Calculated properties

formula; system; theory; distance between the central Ge and the leaving N [Å]; Ge-Cl bond length (entering group) [Å]; entering group–reaction centre–leaving group bond angle [°]
second intermediate in the aqueous cleavage of the Ge-N bond of GeF3-NHGe(OH)3 (a cluster model of the oxidised surface of a nitride of Ge) by HCl; "3 further explicit waters, etchant at 1 mol/L, its parts already together, associative path; at this point: adduct"; B3LYP-D4/C-PCM; 1.939; 2.167; 117